Calculated properties

PbSnSbBi in R3m, No. 160
functional: revPBE
heat of formation: 0.14 eV atom⁻¹